Task: estimate the PET-OMat-S+D3(BJ) (machine-learned potential) result for Hg substituting for Al (site 4 of 4) in GaAl2N3 [Cm] (1 in 12).
Answer: substitution energy 6.7 eV

Task: estimate the r²SCAN result for a Ge substitutional on As (site 3 of 4) in GaAl5As6 [Pmm2] (1 out of 24) (remark: doubtful).
Answer: substitution energy 1.9 eV

Q: What does LDA give for a La substitutional on Y (site 1 of 2) in Y2Ni2SiTe [R3m] (1 out of 8)?
A: The substitution energy is 0.5 eV.

Task: estimate the r²SCAN result for a Zr substitutional on Ti in TiTaSi4 [F222] (1 out of 6).
Answer: substitution energy 0.2 eV

Q: What does GGA-PBE give for a Zr substitutional on Sr in SrAl4 [I4/mmm] (1 out of 5)?
A: The substitution energy is 1.9 eV.

Q: What does LDA give for a Lu substitutional on Zr in tetragonal ZrOS (1 out of 8) (remark: doubtful: it includes the strain energy of another functional's geometry)?
A: The substitution energy is 0.7 eV.

Q: What does LDA give for a Sb substitutional on Si in ordered CoSi0.25Ge0.75 [R3] (1 out of 4) (remark: doubtful: it includes the strain energy of another functional's geometry)?
A: The substitution energy is 2.1 eV.

Q: What does GGA-PBEsol give for a Mg substitutional on Ag in CsRbAgInBr6 [F-43m] (1 out of 4)?
A: The substitution energy is -2.6 eV.

Q: What does BLYP+D3(BJ) give for a N substitutional on C in SnSi2CGe2 [P3m1] (1 out of 4) (remark: doubtful: it includes the strain energy of another functional's geometry)?
A: The substitution energy is -1.1 eV.

Q: What does SevenNet-0 (machine-learned potential) give for an Al substitutional on Ge (site 1 of 2) in ordered Ge0.75Si0.25O2 [C2/m] (1 out of 9)?
A: The substitution energy is -2.3 eV.

Q: What does GGA-PBE give for a Ta substitutional on Nb in NbO [Pm-3m] (1 out of 12) (remark: doubtful: it includes the strain energy of another functional's geometry)?
A: The substitution energy is 0.1 eV.

Q: What does GGA-PBE give for a Ga substitutional on Si (site 2 of 2) in ordered Hf0.5Zr0.5SiO4 [I-4m2] (1 out of 6) (remark: doubtful: it includes the strain energy of another functional's geometry)?
A: The substitution energy is 5.8 eV.

Q: What does GGA-PBEsol give for Bi substituting for Ti (site 1 of 2) in HfTi2NbN4 [P3m1] (1 in 8) (remark: doubtful: it includes the strain energy of another functional's geometry)?
A: The substitution energy is 9.1 eV.

Task: estimate the WC result for a Sb substitutional on Se (next to 1 Cd, 2 Hg and 1 Zn) in ordered Cd0.5Zn0.25Hg0.25S0.25Se0.75 [Pm] (1 out of 12).
Answer: substitution energy 1.8 eV

Task: estimate the GGA-PBEsol result for Ca substituting for Sr in SrRuO3 [Imma] (1 in 6).
Answer: substitution energy 0.1 eV

Q: What does GGA-PBE give for I substituting for Cl (site 2 of 3) in Na4AgCl5 [Immm] (1 in 15)?
A: The substitution energy is 0.9 eV.

Task: estimate the GGA-PBEsol result for a Pb substitutional on In (next to 4 As) in In2AlAs2Sb [Imm2] (1 out of 10) (remark: doubtful).
Answer: substitution energy 1.0 eV

Task: estimate the GGA-PBE result for a Lu substitutional on Sc in ScCd3 [P6_3/mmc] (1 out of 6).
Answer: substitution energy 0.0 eV

Q: What does GGA-PBE give for a Ga substitutional on Sn in ordered Sn0.25Si0.25Ge0.5 [R3m] (1 out of 7) (remark: doubtful: it includes the strain energy of another functional's geometry)?
A: The substitution energy is -0.2 eV.

Q: What does GGA-PBEsol give for an Y substitutional on Tb in TbLaCo4 [F-43m] (1 out of 4)?
A: The substitution energy is 0.2 eV.

Task: estimate the r²SCAN result for a Ta substitutional on Hf in ordered Hf0.25Ti0.75 [P4/mmm] (1 out of 8).
Answer: substitution energy 0.1 eV

Q: What does GGA-PBE give for an Al substitutional on Mg in MgSnSSe [R3m] (1 out of 7) (remark: doubtful: it includes the strain energy of another functional's geometry)?
A: The substitution energy is 1.6 eV.

Task: estimate the PW91 result for an O substitutional on N (site 2 of 4) in ordered Mg0.5Zn0.5SiN2 [P2_1] (1 out of 16) (remark: doubtful: it includes the strain energy of another functional's geometry).
Answer: substitution energy 0.4 eV

Task: estimate the PBE+D3(BJ) result for an I substitutional on Te (next to 3 Ga) in ordered In0.5Ga0.5Se0.5Te0.5 [P3m1] (1 out of 8) (remark: doubtful).
Answer: substitution energy 0.4 eV